DFT results

compound & symmetry & functional & electric field gradient V_zz at Mn [×10²¹ V/m²] & EFG asymmetry (Mn) & Mn quadrupolar coupling magnitude [MHz] & highest-frequency Mn NQR line [MHz] & electric field gradient V_zz at Te [×10²¹ V/m²] & EFG asymmetry (Te) \\
\hline
Mn2TeI8 & C2/m & r²SCAN+U+rVV10 & -2.82 & 0.71 & 22.5 & 6.25 & 7.53 & 0.01 \\